DFT results

compound  case  functional  remark  E(+1/-1) − EV, with EV of amorphous Si3N4 [eV]
vacancy on an O site with Cl incorporated, near the interface of SiO2 on Si3N4  a-Si3N4 side of interface 1, d = 0.2 Å  HISS  one site in one model; the defect moves or rebonds away from this site; the same calculation in HSE06 missed its lab check  2.52